Calculated properties

formula; space group; functional; film extinction coefficient at 365 nm; Re(ñ) of the film at 365 nm
Ta4Pd5Sn5; I-4, No. 82; r²SCAN with the gap of HSE06, with independent particles; 2.65; 2.85
Rh3Ir5Sb8Se6S2; R3, No. 146; r²SCAN with the gap of HSE06, with independent particles; 2.48; 3.98
TiW3P4; P-6m2; r²SCAN, with independent particles; 2.89; 3.39
Sr4Ta2O9; P-3c1, No. 165; r²SCAN with the gap of HSE06, with independent particles; 0.00; 1.97